Calculated properties

bulk InAs (F-43m) in which Ge substitutes for 6.25% of the As (N_Ge = 1.1×10²¹ cm⁻³), periodic array of neutral dopants, at the undoped r2SCAN+rVV10 lattice, no spin-orbit coupling / r2SCAN (remark: the same calculation in HSE06 missed its lab check) / shift of the absorption edge to higher energy: 0.485 eV / hole optical effective mass: 0.480 mₑ / bare free-carrier plasmon energy: 1.79 eV
InGaZnO4 in P2/m, vacancy of In next to interstitial H, Ga and Zn ordered in rows, charge -2, Cs symmetry, local vibrational mode: the 2nd highest of 3, a bend or wag of H across its bond to O / r2SCAN / vibrational frequency in the harmonic approximation: 840 cm⁻¹ / harmonic vibrational frequency with ¹⁸O substituted for ¹⁶O at an O site 0.98 Å from the defect H atom: 836 cm⁻¹
AlN (aluminium nitride) in P63mc, hexagonal, ordered Ga-for-Al substitution (1 per 2 Al sites), wurtzite structure, neutral AlGaN2 cell of symmetry P3m1, Ga fills whole (0001) planes, in shear on (10-10) along [-12-10], other stresses relaxed / r2SCAN / d(Al–N) of the most stretched bond at shear strain γ = 17.5%: 1.946 Å / d(Al–N) of the most stretched bond at shear strain γ = 21%: 1.953 Å / d(Al–N) of the most stretched bond at shear strain γ = 24.5%: 1.960 Å / d(Al–N) of the most stretched bond at shear strain γ = 28%: 1.965 Å / d(Al–N) of the most stretched bond at shear strain γ = 31.5%: 1.967 Å
O vacancy near the interface of SiO2 on Si0.5Ge0.5(001) strained to Si, 0.1 Å into the Si0.5Ge0.5 from interface 2, at a site bonded to 2 Si / TASK (remark: one site in one model; shallow levels aren't counted) / q (E_VBM ≤ EF ≤ E_CBM, Si0.5Ge0.5): 0.00 e
cyclo[C(CCH)CCHCHCHCH]* → cyclo[C(C)CCHCHCHCH]* + CH* on the Mo(110) surface / optB88-vdW//rev-vdW-DF2 (remark: not checked against measurements) / reaction energy with each species adsorbed separately: -0.08 eV
amorphous Ga2O3 (a-Ga2O3), O atom (bonded to 3 Ga; 3.46 Å from the defect) at an O vacancy (charge 0; the missing O was bonded to 3 Ga; nearest metals Ga at 1.3 Å, Ga at 1.8 Å, Ga at 1.9 Å, Ga at 3.2 Å and Ga at 3.4 Å) / HSE06 on r2SCAN geometries (remark: such values missed their lab check; a learned potential made the glass; includes a lasting rearrangement of the glass) / ¹⁷O quadrupole coupling C_Q (eQV_zz/h): 6.34 MHz
zincblende Ge0.5Si0.5 in F-43m, cubic, Mg_Si center, ordered model, charge -2, no free-carrier scattering, 1e20 defects/cm³ / HSE06 (partly with r2SCAN force constants) + T-matrix and Boltzmann transport (remark: the same calculation in r2SCAN missed its lab check on dopants that give free carriers; the change in the bonds probably reaches beyond the atoms calculated; the real, disordered material conducts heat much less well) / κ_lat at 300 K with boundary scattering (L = 20 nm): 7.56 W m⁻¹ K⁻¹ / κ_lat at 300 K with boundary scattering (L = 100 nm): 15.2 W m⁻¹ K⁻¹ / κ_lat at 300 K with boundary scattering (L = 1000 nm): 28.0 W m⁻¹ K⁻¹
clean tungsten (110) surface, reaction HfCl4 → HfCl3* + Cl* at a full inhibitor layer of ethanol (bound by EtOH → C2H5O* + ½ H2; 6.7 per nm²), less one molecule per cell,, 1.48 nm² cell, gas at 10 Pa / transition-state theory on optB88-vdW//r2SCAN+rVV10 (remark: not checked against measurements; from a constrained structure, not a true saddle; the inhibitors move aside, over an unknown barrier; the reference layer relaxed to a lower form; the top may be a constrained point on the way into the layer; with estimated vibrations) / Arrhenius activation energy for reaction from the adsorbed state (250 °C): 0.73 eV / log k (base 10, k in s⁻¹) for the surface reaction from the adsorbed state at 250 °C: 5.2 / log10 of the reverse rate constant in s⁻¹ at 250 °C: 0.0 / log10 of the reactive sticking probability at 250 °C: -7.9
H-terminated Si(100)-(2×1) (one H per dimer atom), surface Si atom (bonded to 2 Si, and to 2 F of the adsorbate; level with the adsorbate-free surface's top heavy atom) beside reacted F2 (split into 2 × F (on Si)), coverage 0.85 per nm² / r2SCAN ΔSCF on r2SCAN+rVV10 geometries (remark: other products may be lower) / Si 2p3/2 binding energy (referenced to the vacuum level of the adsorbate-free surface, calibrated to one measured line): 106.18 eV / Si 2p3/2 relative binding energy (substrate line set to zero): 2.33 eV / Si 2p3/2 initial-state shift vs. the substrate line: 1.42 eV / Si 2p3/2 final-state shift vs. the substrate line: 0.91 eV
the gas-phase dissociation WMe3 → WMe2 + CH3 / r2SCAN-D4//ωB97X-D3(BJ) (remark: not checked against measurements) / bond dissociation energy at 0 K: 2.87 eV
Pt in Fm-3m, free-standing 0.68 nm thick (111) film, 3 atomic layers / r2SCAN on rescaled PBEsol geometries (remark: this method missed its lab check on elements' work functions) / electron work function: 5.88 eV
SiH3F on the Si-terminated (021) facet of TiSi2 in the C49 structure (axis convention a < c < b) / r2SCAN+rVV10//rev-vdW-DF2 (remark: the same calculation in rev-vdW-DF2 missed its lab check) / Ead (negative = bound): -0.38 eV / E_form (ref. HF(g), SiH4(g), H2(g)): -1.54 eV